compound; symmetry; case; functional; remark; result
theta-aluminum oxide; C2/m, No. 12; Hf atom occupying an Al lattice site complexed with an O monovacancy, in its lowest form at each charge; HSE06; not checked against measurements; "relaxation volume in charge state -1 with the Fermi level at the valence band maximum 8.4 Å3; defect relaxation volume in charge state -1 at EF = E_CBM 1.1 Å3; slope of defect formation energy vs. (001) biaxial tensile strain, charge state -1, Fermi level at VBM -251 meV/%; dE_f/dε (uniaxial stress ∥ [100], tensile ε > 0, q = -1, EF = E_VBM) 0 meV/%"
monoclinic ZrO2; P21/c; Cl on O's site next to Ge on Zr's site, in its lowest form at each charge; DD-r2SCAN; not checked against measurements; "relaxation volume in charge state -1 with the Fermi level at the valence band maximum 9.2 Å3; defect relaxation volume in charge state -1 at EF = E_CBM 8.9 Å3; slope of defect formation energy vs. (001) biaxial tensile strain, charge state -1, Fermi level at VBM -284 meV/%; dE_f/dε (uniaxial stress ∥ [100], tensile ε > 0, q = -1, EF = E_VBM) -36 meV/%"
zinc-blende gallium(III) arsenide; -; interstitial Ta atom, in its lowest form at each charge; HSE06; -; "relaxation volume in charge state +1 with the Fermi level at the valence band maximum 13.9 Å3; defect relaxation volume in charge state +1 at EF = E_CBM 32.6 Å3; slope of defect formation energy vs. (001) biaxial tensile strain, charge state +1, Fermi level at VBM -72 meV/%; rate of change of the formation energy with uniaxial-stress tensile strain along [110], q = +1, Fermi energy at the valence band edge, lowest value over orientations -45 meV/%; upper limit over orientations of the formation energy vs. tensile strain slope, uniaxial stress along [110], charge +1, Fermi energy at the valence band edge -25 meV/%"
cubic Y2O3; Ia-3; Ga on Y's site next to a vacancy of Y, in the lowest form on its migration path; r²SCAN; "a rival form or path lies close; an unsure charge correction; not checked against measurements"; "relaxation volume in charge state -3 with the Fermi level at the valence band maximum 6.8 Å3; defect relaxation volume in charge state -3 at EF = E_CBM -6.3 Å3"
HfO2; Pca21; C on O's site next to La on Hf's site, in its lowest form at each charge; DD-r2SCAN; not checked against measurements; "relaxation volume in charge state +1 with the Fermi level at the valence band maximum 16.4 Å3; defect relaxation volume in charge state +1 at EF = E_CBM 18.2 Å3; slope of defect formation energy vs. (001) biaxial tensile strain, charge state +1, Fermi level at VBM -440 meV/%; dE_f/dε (uniaxial stress ∥ [100], tensile ε > 0, q = +1, EF = E_VBM) -271 meV/%"
tetragonal hafnium orthosilicate; I41/amd, No. 141; interstitial Ti atom, in the lowest form on its migration path; HSE06; "depends on the cell's size; a rival form or path lies close; not checked against measurements"; "relaxation volume in charge state +4 with the Fermi level at the valence band maximum 15.3 Å3; defect relaxation volume in charge state +4 at EF = E_CBM 31.1 Å3"
alpha-quartz SiO2; P3221; Al on Si's site next to F on O's site, in its lowest form at each charge; HSEsol; "the pair may not be bound; not checked against measurements"; "relaxation volume in charge state -2 with the Fermi level at the valence band maximum 11.1 Å3; defect relaxation volume in charge state -2 at EF = E_CBM -22.3 Å3; slope of defect formation energy vs. (001) biaxial tensile strain, charge state -2, Fermi level at VBM -48 meV/%; rate of change of the formation energy with uniaxial-stress tensile strain along [100], q = -2, Fermi energy at the valence band edge, lowest value over orientations -47 meV/%; upper limit over orientations of the formation energy vs. tensile strain slope, uniaxial stress along [100], charge -2, Fermi energy at the valence band edge 1 meV/%"
wurtzite aluminum nitride; P63mc, No. 186; O atom occupying a N lattice site complexed with a Zr atom occupying an Al lattice site, in its lowest form at each charge; r²SCAN; not checked against measurements; "relaxation volume in charge state -1 with the Fermi level at the valence band maximum 13.6 Å3; defect relaxation volume in charge state -1 at EF = E_CBM 6.8 Å3; slope of defect formation energy vs. (001) biaxial tensile strain, charge state -1, Fermi level at VBM -367 meV/%; rate of change of the formation energy with uniaxial-stress tensile strain along [100], q = -1, Fermi energy at the valence band edge, lowest value over orientations -137 meV/%; upper limit over orientations of the formation energy vs. tensile strain slope, uniaxial stress along [100], charge -1, Fermi energy at the valence band edge -128 meV/%"